DFT results

Fe4Ni(10-11) (R-3m, #166) (4.2 Å film) was studied in GGA-PBEsol, where its total magnetic moment per atom equals 2.23 μ_B/atom.
Within LAK, FeCd6 (Cmcm, #63) is found to have a total magnetic moment per atom of 0.35 μ_B/atom.
Within r²SCAN, FeRhS4(010) (P2_1/c, #14) (11.0 Å film) is found to have a total magnetic moment per atom of 0.17 μ_B/atom.
Within optB86b-vdW, MnRh2Al(110) (Fm-3m, #225) (6.3 Å film) is found to have a total magnetic moment per atom of 1.06 μ_B/atom.
CrAsTe (P2_13, #198) was studied in TASK, where its total magnetic moment per atom equals 1.00 μ_B/atom.
Within GGA-PBEsol, Cs2CuMnCl6(100) (I4/mmm, #139) (10.8 Å film) is found to have a total magnetic moment per atom of 0.40 μ_B/atom.
La3Mn2N5 (Immm, #71) was studied in GGA-PBEsol (remark: not the ground state), where its total magnetic moment per atom equals 0.39 μ_B/atom.
Ag2PbMnCl6 (R-3, #148) was studied in HSE, where its total magnetic moment per atom equals 0.50 μ_B/atom.
Within PBEsol+SOC, U2OsAl3 (P6_3/mmc, #194) is found to have a total magnetic moment per atom of 0.59 μ_B/atom.
The (101) surface of FeIr3Ga2 (P4/mmm) (11.4 Å film) was studied in mBEEF, where its total magnetic moment per atom equals 0.64 μ_B/atom.
A 2D form of CdCl2-type cobaltous chloride (R-3m, #166) (2 layers) was studied in DFT-LDA, where its total magnetic moment per atom equals 1.00 μ_B/atom.
Within GAM, V2CrS6 (C2/m) is found to have a total magnetic moment per atom of 0.45 μ_B/atom.